First-principles data

Si (silicon), Mn interstitial defect (Mnᵢ), charge +1, spin 2, about C3v symmetry, nucleus: Mn with 10 Si at 2.40 to 2.78 Å, part of the defect and with the most spin / PBEsol on HSE06 geometries (remark: not checked against measurements) / quadrupole coupling eQVzz/h of ⁵⁵Mn -28.2 MHz
pair of neutral Cu atoms in vacuum, spin-polarized (unrestricted), lowest state found / scalar-relativistic r2SCAN / net number of unpaired spins (1.4 Å apart) 0.00 / net number of unpaired spins (1.5 Å apart) 0.00 / net number of unpaired spins (1.6 Å apart) 0.00 / net number of unpaired spins (1.8 Å apart) 0.00 / net number of unpaired spins (2 Å apart) 0.00